First-principles data

C diffusion in bulk Mo by DFT-r2SCAN (remark: this method missed its lab check) -> C interstitial migration energy barrier 1.32 eV